Simulation summary

Task: estimate the BEEF-vdW result for CrFe2I6 (C2/m) (remark: doubtful: it includes the strain energy of another functional's geometry).
Answer: E_form -0.4 eV atom⁻¹

Q: What does r2SCAN meta-GGA give for Hf3ZrPd6Ag2 (I4mm)?
A: The E_form is -0.7 eV atom⁻¹.

Task: estimate the vdW-DF-C09 result for In2PbBr6 (R3).
Answer: E_form -1.3 eV atom⁻¹

Task: estimate the DFT (PBEsol) result for Cr2MoMn (R-3m) (remark: doubtful).
Answer: E_form 0.1 eV atom⁻¹

Task: estimate the HSE06 hybrid DFT result for tetragonal BaTiO3 (P4mm).
Answer: E_form -3.2 eV atom⁻¹
In experiments on it, the formation enthalpy is -3.4405 eV/atom (298 K).

Q: What does r2SCAN meta-GGA give for Ga2SSe2 (Imm2)?
A: The E_form is -0.7 eV atom⁻¹.

Q: What does PET-MAD-S 1.6+D3(BJ) (machine-learned potential) give for Li2MgCdAs2 (P-4m2)?
A: The E_form is -0.8 eV atom⁻¹.

Q: What does HSE06 hybrid DFT give for In4GaN5 (R-3m)?
A: The E_form is 0.2 eV atom⁻¹.

Q: What does AM05 give for PtNiSi2 (P4mm)?
A: The E_form is -0.6 eV atom⁻¹.

Task: estimate the rev-vdW-DF2 result for Hf2Ta3Pt (R-3m).
Answer: E_form -0.4 eV atom⁻¹

Task: estimate the r2SCAN meta-GGA result for CaRhAs (P-6m2).
Answer: E_form -0.9 eV atom⁻¹

Q: What does WC give for AuCuInGaTe4 (I-4) (remark: doubtful: it includes the strain energy of another functional's geometry)?
A: The E_form is -0.2 eV atom⁻¹.

Q: What does DFT (PBEsol) give for In4Bi3SbS12 (Pm)?
A: The E_form is -0.5 eV atom⁻¹.

Q: What does r2SCAN meta-GGA give for Ti3TaNb2Mo3Al3 (Cmm2)?
A: The E_form is -0.3 eV atom⁻¹.

Q: What does PET-OMAD-S (machine-learned potential) give for TaSi4C3Ge2 (Cm)?
A: The E_form is 0.2 eV atom⁻¹.

Task: estimate the MS-PBEl result for TiCu4Al (Cmmm).
Answer: E_form -0.2 eV atom⁻¹

Task: estimate the r2SCAN meta-GGA result for ScCuOTe (P4/nmm).
Answer: E_form -1.9 eV atom⁻¹

Task: estimate the DFT-LDA result for CaZn5P4 (P-3m1).
Answer: E_form -0.4 eV atom⁻¹

Task: estimate the HSE06 hybrid DFT result for V2MoCr (Fm-3m).
Answer: E_form 0.2 eV atom⁻¹

Task: estimate the PET-OMAD-S (machine-learned potential) result for Mg4SnS3Se2 (Imm2).
Answer: E_form -1.2 eV atom⁻¹

Task: estimate the optB86b-vdW result for SrMg3Ga (Cmcm) (remark: doubtful: it includes the strain energy of another functional's geometry).
Answer: E_form -0.2 eV atom⁻¹

Q: What does GAM give for Y3Zn2Si (P4/mmm)?
A: The E_form is -0.3 eV atom⁻¹.

Q: What does HSE06 hybrid DFT give for Sc4ZrC4 (I4/m) (remark: doubtful: it includes the strain energy of another functional's geometry)?
A: The E_form is -0.5 eV atom⁻¹.

Task: estimate the SevenNet-l3i5 (machine-learned potential) result for TaW3 (Immm).
Answer: E_form -0.1 eV atom⁻¹

Task: estimate the DFT-LDA result for ScIn3N4 (P-43m) (remark: doubtful: it includes the strain energy of another functional's geometry).
Answer: E_form -0.6 eV atom⁻¹

Task: estimate the PBEsol+D3(BJ) result for CsRbLi4AsP (Pmm2).
Answer: E_form -0.6 eV atom⁻¹

Task: estimate the DFT-LDA result for HfTe (I4_1md).
Answer: E_form -0.8 eV atom⁻¹

Q: What does HSE06 hybrid DFT give for VCrNi8 (P4/m)?
A: The E_form is 0.2 eV atom⁻¹.

Q: What does r2SCAN+rVV10 give for HgSbP (P3m1)?
A: The E_form is 0.1 eV atom⁻¹.

Q: What does r2SCAN+D3(BJ) give for RbAgH2I4 (I222)?
A: The E_form is -0.7 eV atom⁻¹.

Task: estimate the DFT-LDA result for Pb4SnTe5 (Immm).
Answer: E_form -0.3 eV atom⁻¹

Task: estimate the TM result for Sn3TaC (Pm-3m).
Answer: E_form 1.0 eV atom⁻¹